Simulation summary

According to DFT-PBE, PbSiGe₂ (space group P3m1) (ε_biax = +1.6% in the (0001) plane, all other strains zero) has an average nearest-neighbor distance ⟨dNN⟩ of 2.570 Å, a distance from germanium to the closest atom in its first coordination shell of 2.427 Å and a maximum first-shell Ge–neighbour separation r_max of 2.813 Å. At the DFT-PBEsol level, Zr₄AlGe (space group P6̄m2) (using the Zr₄AlPb cell parameters) shows an average nearest-neighbor distance ⟨dNN⟩ of 2.898 Å and an average distance from the Ge site to its 11 nearest neighbors of 3.082 Å. At the DFT-PBE level, Ge₂N₂O (space group Cmc2₁) (ε_biax = +2.4% in the (100) plane, all other strains zero) shows an average nearest-neighbor distance ⟨dNN⟩ of 1.825 Å, a distance from oxygen to the closest atom in its first coordination shell of 1.797 Å and a maximum first-shell O–neighbour separation r_max of 1.797 Å. At the rev-vdW-DF2 level, a sheet of Ge4S3Se (on the lattice of Sn4S3Se) shows an average nearest-neighbor distance ⟨dNN⟩ of 2.436 Å, a vertical distance between the top and bottom atoms of 7.648 Å and a mean radius of the first coordination shell around the germanium site of 2.657 Å. According to DFT-PBEsol, K₂SnO₂ (space group Immm) (using the K₂ZnO₂ cell parameters) has an average nearest-neighbor distance ⟨dNN⟩ of 2.312 Å and an average distance from the Sn site to its 4 nearest neighbors of 2.138 Å. According to DFT-PBE, Sn₂PbSi₅ (space group Cm) (using the Sn₂GeSi₅ cell parameters) has an average nearest-neighbor distance ⟨dNN⟩ of 2.441 Å and an average distance from the Pb site to its 4 nearest neighbors of 2.635 Å. At the rev-vdW-DF2 level, a freestanding sheet of SnBi₂Se₄ shows an average nearest-neighbor distance ⟨dNN⟩ of 2.880 Å, a vertical distance between the top and bottom atoms of 10.89 Å, a lattice parameter along the a axis of 4.149 Å and an average distance from the Bi site to its 6 nearest neighbors of 2.980 Å. According to DFT-PBEsol, corundum vanadium sesquioxide (shear strain of +3% between the [0001] and [11̄00] directions) has an average nearest-neighbor distance ⟨dNN⟩ of 1.939 Å, a distance from oxygen to the closest atom in its first coordination shell of 1.937 Å and a maximum first-shell O–neighbour separation r_max of 2.037 Å. According to DFT-PBE, Ge₂SiC (space group P3m1) (ε_biax = +3% in the (0001) plane, all other strains zero) has an average nearest-neighbor distance ⟨dNN⟩ of 2.160 Å, a distance from silicon to the closest atom in its first coordination shell of 2.343 Å and a maximum first-shell Si–neighbour separation r_max of 2.453 Å. According to DFT-PBEsol, ZrGe2 (space group Cmcm) (+3.6% uniaxial strain along [100], other dimensions held) has an average nearest-neighbor distance ⟨dNN⟩ of 2.711 Å, a distance from zirconium to the closest atom in its first coordination shell of 2.797 Å and a maximum first-shell Zr–neighbour separation r_max of 3.141 Å. At the DFT-PBE level, a freestanding sheet of ordered Zr₀.₅Ti₀.₅PCl (both in-plane lattice constants changed by +2%) shows an average nearest-neighbor distance ⟨dNN⟩ of 2.540 Å, a vertical distance between the top and bottom atoms of 5.357 Å, a distance from titanium to the closest atom in its first coordination shell of 2.486 Å and a maximum first-shell Ti–neighbour separation r_max of 2.579 Å. At the PBE+D3(BJ) level, PbO (lead(II) oxide) (space group P4/nmm) (using the SnO cell parameters) shows an average nearest-neighbor distance ⟨dNN⟩ of 2.284 Å and an average distance from the Pb site to its 4 nearest neighbors of 2.284 Å.